DFT-PBE gives tetragonal FeGe2LaMn(100) (I-4m2, #119) (thickness t = 8.2 Å) a surface energy γ of 1.4 J m-2.
PET-OMAD-S (machine-learned potential) gives hexagonal CuIr(11-20) (P-6m2, #187) (thickness t = 5.3 Å) a surface energy γ of 2.6 J m-2.
EAM (force field) gives rhombohedral AlCu2Ni(11-20) (R-3m, #166) (thickness t = 6.5 Å) a surface energy γ of 1.6 J m-2.
RPBE gives monoclinic NbO4Y(001) (P2/c, #13) (thickness t = 7.9 Å) (remark: doubtful: it includes the strain energy of another functional's geometry) a surface energy γ of 0.6 J m-2.